Computed values

Q: What does MN15-L give for MnAl3 (P42/mnm) (+1.6% biaxial strain in the (001) plane)?
A: The net magnetic moment is 0.25 μB per atom.

Task: estimate the PBEsol result for Pb2MnZnO2SeS (P3m1) (remark: doubtful: a reported test of magnetic order or of stability may not show what is said of it).
Answer: net magnetic moment 0.62 μB per atom